Computed values

## BiNa2Rb [Pmmn, #59], H in an interstitial position (H_i)
the study of a defect in HSE06 (with r2SCAN+rVV10's lattice and size correction) results
formation energy of interstitial H⁺ at the valence-band top, from H2 gas, by HSE06: 0.76 eV

## CdSnAsP [I212121], interstitial H
the study of a defect in HSE06 (with r2SCAN+rVV10's lattice and size correction) results
formation energy of interstitial H⁺ at the valence-band top, from H2 gas, by HSE06: 0.61 eV

## HgGa4Sb4Te [R3m], interstitial H
the study of a defect in HSE06 (with r2SCAN's lattice and size correction) results
formation energy of interstitial H⁺ at the valence-band top, from H2 gas, by HSE06: 1.36 eV

## HfTl2O3 [P2_1/m, #11], H in an interstitial position (H_i)
the study of a defect in HSE06 (with r2SCAN+rVV10's lattice and size correction) results
formation energy of interstitial H⁺ at the valence-band top, from H2 gas, by HSE06: -1.19 eV